First-principles data

rhombohedral Au<sub>4</sub>Y<sub>3</sub> (space group R-3), neutral nitrogen interstitial (N<sub>i</sub>), 28-site supercell
functional: r2SCAN
DOS near E<sub>F</sub> (about ±0.4 eV): 0.545 states/eV per atom

AuCd-type IrMo(100) slab, film 8.9 angstroms in thickness
functional: r²SCAN+rVV10
work function Φ: 4.95 eV

tetragonal CuO<sub>2</sub>Sn (space group P4mm), nanosheet, number of layers: 3
functional: rev-vdW-DF2
remark: doubtful
work function Φ: 5.44 eV

TaW<sub>2</sub>, (10-10) thin film, ~8 Å thick ({211} of the parent cubic lattice), outermost W replaced by Re
functional: vdW-DF-cx
work function Φ: 4.82 eV

TiPt3SSe7 (space group P3m1), neutral Se vacancy (site 4 of 7), 36-atom cell, from the pure elements
functional: PBE+D3(BJ)
formation enthalpy: 1.94 eV

monoclinic O<sub>2</sub>SnSr (space group P2<sub>1</sub>/c)
functional: PBEsol
atomic volume: 16.9 Å³ per atom

rhombohedral BiSbSeTe<sub>2</sub> (space group R3m)
functional: HSE06@PBE
remark: doubtful: the gap is so narrow that the bands may be crossed or inverted
calculated direct band gap: 0.026 eV

cubic Mg<sub>3</sub>P<sub>2</sub>(111) slab (space group Pn-3m), film 3.5 angstroms in thickness
functional: PBE
E<sub>vac</sub> − E<sub>VBM</sub>: 4.22 eV